Computed values

1. ordered Ga₀.₇₅Al₀.₂₅N [Cm, no. 8]: DFT-PBEsol (remark: doubtful) total (electronic + ionic) dielectric constant 12.2
2. W₂MoRu [Fm3̄m, no. 225], fixed Nb₂MoRu cell: DFT (r2SCAN) frequency of the lowest Γ-point optical mode (negative values denote imaginary frequencies) -91.98 cm^-1